Q: What does r2SCAN meta-GGA give for orthorhombic NiTiGe in No. 62 (+1.5% (001) biaxial strain, out-of-plane dimension fixed)?
A: The total energy per atom referenced to zero strain is 7.058 meV per atom and the direction-averaged in-plane stress σip (positive for tension) is 5.307 GPa.

Task: estimate the AM05 result for rhombohedral KIBr₂ in No. 166.
Answer: C13 6.12 GPa, C33 14.65 GPa, C44 6.09 GPa, Poisson's ratio (Hill) 0.377, longitudinal acoustic velocity (polycrystalline average) 2.016 km/s and polycrystalline shear wave velocity 0.895 km/s